PBEsol predicts that Ag₄Zn₂Si₂Se₃S₅ (space group P1) has a transverse speed of sound in a polycrystal of 2.034 km/s, an elastic Debye temperature of 245.8 K and a hole mass (harmonic mean over directions) of 0.583 m_e.

PET-OMAD-S (machine-learned potential) predicts that Mg₄AsPN₆ (space group Cm) has a transverse speed of sound in a polycrystal of 4.614 km/s and an elastic Debye temperature of 677.9 K.

PBEsol gives MnMoF6 (space group R-3) a transverse speed of sound in a polycrystal of 2.175 km/s and an elastic Debye temperature of 290.7 K.

PBEsol gives GaSc₂Al₂N₅ (space group C2) a transverse speed of sound in a polycrystal of 4.080 km/s and an elastic Debye temperature of 594.2 K.

r2SCAN gives Ca2CuPt3 (space group R-3m) a transverse speed of sound in a polycrystal of 2.218 km/s and an elastic Debye temperature of 281.9 K.

PBEsol gives B2Al2NAs2P (space group P1) a transverse speed of sound in a polycrystal of 4.398 km/s and an elastic Debye temperature of 601.9 K.

PBEsol predicts that Ta₄C₃O (space group Pm-3m) has a transverse speed of sound in a polycrystal of 3.377 km/s and an elastic Debye temperature of 505.4 K.

EAM (force field) gives W₃Pt₆Co₂Cu (space group Cmmm) a transverse speed of sound in a polycrystal of 1.652 km/s and an elastic Debye temperature of 227.0 K.

PBEsol predicts that La2NiCu (space group Amm2) has a transverse speed of sound in a polycrystal of 1.330 km/s and an elastic Debye temperature of 157.6 K.

PBEsol gives Mg3GeC2N6 (space group C2/m) a transverse speed of sound in a polycrystal of 2.824 km/s and an elastic Debye temperature of 418.2 K.

MACE-MPA-0 (machine-learned potential) predicts that Mg₂AlGaAs₂O₂ (space group Pc) has a transverse speed of sound in a polycrystal of 2.547 km/s and an elastic Debye temperature of 329.3 K.

PBEsol predicts that Ti₂RuCu (space group P4/mmm) has a transverse speed of sound in a polycrystal of 2.650 km/s and an elastic Debye temperature of 368.5 K.

MACE-MPA-0 (machine-learned potential) gives BaIn₂Te₂Se₂ (space group C2) a transverse speed of sound in a polycrystal of 1.550 km/s and an elastic Debye temperature of 154.6 K.

PBEsol predicts that Li₃SbSe₂S₂ (space group Fmm2) has a transverse speed of sound in a polycrystal of 1.796 km/s and an elastic Debye temperature of 211.1 K.

MACE-MPA-0 (machine-learned potential) predicts that V2FeNi9 (space group Immm) has a transverse speed of sound in a polycrystal of 3.441 km/s and an elastic Debye temperature of 509.5 K.

PET-OMat-S (machine-learned potential) gives Mg₂Zn₂S₂SeTe (space group Pm) a transverse speed of sound in a polycrystal of 2.310 km/s and an elastic Debye temperature of 264.1 K.